Calculated properties

Compound; Symmetry; Method; Elastic constant C11 [GPa]; Elastic constant C12 [GPa]; Elastic constant C44 [GPa]
Ag2Se (silver(I) selenide); Pn-3m; WC; 43.86; 44.31; -2.08